Simulation summary

α-cristobalite SiO2(101) surface with 4.9 single silanol groups/nm², reaction O-Sc(C5H5)2* + H2O → O-Sc(C5H5)(OH)* + CpH (co-reactant's ligand exchange; following O-H* + ScCp3 → O-Sc(C5H5)2* + CpH; the grafted Sc is bonded to one O and one OH of the surface), simulation box cross-sectional area: 1.63 nm2 | transition-state theory on HSE06-D3(BJ)//r2SCAN+rVV10 (remark: r2SCAN+rVV10 missed its lab check on barriers; the products lie above the transition state) | log10 of the rate of crossing the barrier in s⁻¹ (from the gas at 1 Torr, per free site, 300 °C): 3.0 | log10 of the rate of crossing the barrier in s⁻¹ (from the gas at 1 Torr, per free site, 400 °C): 2.8 | log10 of the rate constant of crossing the barrier in s⁻¹ (from the adsorbed state, 100 °C): -0.6 | log10 of the rate constant of crossing the barrier in s⁻¹ (from the adsorbed state, 200 °C): 2.0 | log10 of the rate constant of crossing the barrier in s⁻¹ (from the adsorbed state, 300 °C): 3.7 | log10 of the rate constant of crossing the barrier in s⁻¹ (from the adsorbed state, 400 °C): 4.9
F-covered monoclinic ZrO2(-111), 18.0 F atoms/nm², ligand transfer F* + BCl3 → Cl* + BFCl2, which hands Cl to a top Zr atom (originally bonded to 5 F and 3 O; already with 1 Cl in place of as many F), periodic surface cell, 1.33 nm² in area | transition-state theory on ωB97M-V//r2SCAN+rVV10 (remark: r2SCAN+rVV10 missed its lab check on barriers; a lower path may exist; a surface atom is also pulled from its site; the starting surface has a lower form; the surface is metastable, as it has a lower form) | log10 of the rate of crossing the barrier in s⁻¹ (from the gas at 1 Torr, per free site, 150 °C): -6.5 | log10 of the rate of crossing the barrier in s⁻¹ (from the gas at 1 Torr, per free site, 250 °C): -5.1 | log10 of the rate of crossing the barrier in s⁻¹ (from the gas at 1 Torr, per free site, 350 °C): -4.1 | log10 of the rate constant of crossing the barrier in s⁻¹ (from the adsorbed state, 150 °C): -0.7 | log10 of the rate constant of crossing the barrier in s⁻¹ (from the adsorbed state, 250 °C): 1.5 | log10 of the rate constant of crossing the barrier in s⁻¹ (from the adsorbed state, 350 °C): 3.1
β-Si3N4(0001) functionalized with 6.0 NH2 and 6.0 NH per square nanometer, reaction Al-N-H* + Si2Cl6 → Al-N-Si(SiCl3)Cl2* + HCl (next cycle's ligand exchange; following N-H* + AlMe3 → N-AlMe2* + CH4 and then N-AlMe2* + NH3 → N-AlMe(NH2)* + CH4 and then N-AlMe(NH2)* + NH3 → N-Al(NH2)2* + CH4; the grafted Al is bonded to one N and two NH2 of the surface; SiCl3 = trichlorosilyl), simulation box cross-sectional area: 1.50 nm2 | transition-state theory on r2SCAN+rVV10 (remark: this method missed its lab check on barriers; a higher saddle may lie on the way) | log10 of the rate of crossing the barrier in s⁻¹ (from the gas at 1 Torr, per free site, 400 °C): 1.7 | log10 of the rate constant of crossing the barrier in s⁻¹ (from the adsorbed state, 100 °C): -4.5 | log10 of the rate constant of crossing the barrier in s⁻¹ (from the adsorbed state, 200 °C): -0.6 | log10 of the rate constant of crossing the barrier in s⁻¹ (from the adsorbed state, 300 °C): 1.9 | log10 of the rate constant of crossing the barrier in s⁻¹ (from the adsorbed state, 400 °C): 3.7
dimerized Ge(100)-(2×1) with one terminal Ge-F bond per dimer atom, etch step (*Ge)2GeF2 + H2O(g) → (*Ge)GeF2(OH) + *GeH (H2O breaking the Ge-Ge back bond; once the site has reacted with 1 F2), simulation box with 1.28 nm² in-plane area | transition-state theory on HSE06-D3(BJ)//r2SCAN+rVV10 with a ωB97M-V cluster correction (remark: r2SCAN+rVV10 missed its lab check on barriers) | log10 of the rate of crossing the barrier in s⁻¹ (from the gas at 1 Torr, per free site, 250 °C): -6.6 | log10 of the rate of crossing the barrier in s⁻¹ (from the gas at 1 Torr, per free site, 600 °C): -3.0 | log10 of the rate constant of crossing the barrier in s⁻¹ (from the adsorbed state, 25 °C): -13.6 | log10 of the rate constant of crossing the barrier in s⁻¹ (from the adsorbed state, 250 °C): -2.4 | log10 of the rate constant of crossing the barrier in s⁻¹ (from the adsorbed state, 600 °C): 3.5
clean (110)-oriented InP surface, reaction H2Se(g) → SeH* + H* (dissociative adsorption; SeH goes to the In atom and H to the P atom) at two bonded surface atoms (bare In and bare P), slab model with a 1.47 nm² lateral cell | transition-state theory on HSE06-D3(BJ)//r2SCAN+rVV10 (remark: r2SCAN+rVV10 missed its lab check on barriers) | log10 of the rate of crossing the barrier in s⁻¹ (from the gas at 1 Torr, per free site, 400 °C): 4.6 | log10 of the rate of crossing the barrier in s⁻¹ (from the gas at 1 Torr, per free site, 550 °C): 4.2 | log10 of the rate of crossing the barrier in s⁻¹ (from the gas at 1 Torr, per free site, 700 °C): 4.0 | log10 of the rate constant of crossing the barrier in s⁻¹ (from the adsorbed state, 400 °C): 7.8 | log10 of the rate constant of crossing the barrier in s⁻¹ (from the adsorbed state, 550 °C): 8.8 | log10 of the rate constant of crossing the barrier in s⁻¹ (from the adsorbed state, 700 °C): 9.5
4H-SiC(0001), with one F on each top Si atom, etch step (*C)3SiF + F(g) → (*C)2SiF2 + *C• (F• breaking the Si-C back bond, from the Si side), 0.98 nm² cell | transition-state theory on HSE06-D3(BJ)//r2SCAN+rVV10 (remark: this method missed its lab check on barriers; on the hexagonally stacked one of this polytype's two terraces; semilocal DFT tends to lower or remove radicals' barriers) | log10 of the rate of crossing the barrier in s⁻¹ (from the gas at 1 Torr, per free site, 25 °C): -9.0 | log10 of the rate of crossing the barrier in s⁻¹ (from the gas at 1 Torr, per free site, 250 °C): -3.5 | log10 of the rate of crossing the barrier in s⁻¹ (from the gas at 1 Torr, per free site, 600 °C): -0.5
H-terminated AlN(0001)-(2×2) with N adatoms, reaction H(g) + H* → H2(g) (abstraction by a radical) at a surface N adatom, slab model with a 1.00 nm² lateral cell | transition-state theory on HSE06-D3(BJ)//r2SCAN+rVV10 (remark: r2SCAN+rVV10 missed its lab check on barriers) | log10 of the rate of crossing the barrier in s⁻¹ (from the gas at 1 Torr, per free site, 1100 °C): 3.5 | log10 of the rate of crossing the barrier in s⁻¹ (from the gas at 1 Torr, per free site, 1350 °C): 3.9 | log10 of the rate of crossing the barrier in s⁻¹ (from the gas at 1 Torr, per free site, 1600 °C): 4.2
Si(110), with one H on each top Si atom, etch step Br2(g) → Br (held as an anion, near the surface but with no covalent bond to it) + Br (on a further Si and its neighbour Si), with the surface's Si-Si parted (the first reaction of Br2 near the Si-Si chain bond of (*Si)(*SiH)2SiBr), 1.25 nm² cell | transition-state theory on HSE06-D3(BJ)//r2SCAN+rVV10 with a ωB97M-V cluster correction (remark: r2SCAN+rVV10 missed its lab check on barriers; a lower path may exist; another bond may react more easily) | log10 of the rate of crossing the barrier in s⁻¹ (from the gas at 1 Torr, per free site, 25 °C): -15.6 | log10 of the rate of crossing the barrier in s⁻¹ (from the gas at 1 Torr, per free site, 250 °C): -8.0 | log10 of the rate of crossing the barrier in s⁻¹ (from the gas at 1 Torr, per free site, 600 °C): -3.8 | log10 of the rate constant of crossing the barrier in s⁻¹ (from the adsorbed state, 25 °C): -10.3 | log10 of the rate constant of crossing the barrier in s⁻¹ (from the adsorbed state, 250 °C): -0.6 | log10 of the rate constant of crossing the barrier in s⁻¹ (from the adsorbed state, 600 °C): 4.5